Calculated properties

With ωB97X-D3(BJ), we obtain for gaseous FeCl2(CO)3⁺ (sextet, cation of: tricarbonyldichloroiron) (remark: a ground state's spin is unsure) a largest ∠C–Fe–Cl of 118 deg and a chlorine–iron–chlorine angle of 124 deg.